First-principles data

LAK on r²SCAN geometries predicts that a Zn atom (with a share of the trapped electrons; neighbours O at 1.93, 2.05 and 2.20 Å; nearest metal Ga at 2.39 Å; 4.01 Å from the defect) at interstitial H (charge -1; as a hydroxyl; nearest metals Ga at 2.4 Å, Zn at 2.5 Å, Zn at 2.6 Å, In at 2.7 Å and In at 2.8 Å) in amorphous InGaZnO4 (cooled at 3 K/ps) (remark: such values missed their lab check; a learned potential made the glass; metals trap two of the electrons, and in HSE06 such forms are almost never as stable as charge +1; includes a lasting rearrangement of the glass) has a quadrupole coupling C_Q of ⁶⁷Zn of -26.0 MHz and a field-gradient asymmetry η of 0.76.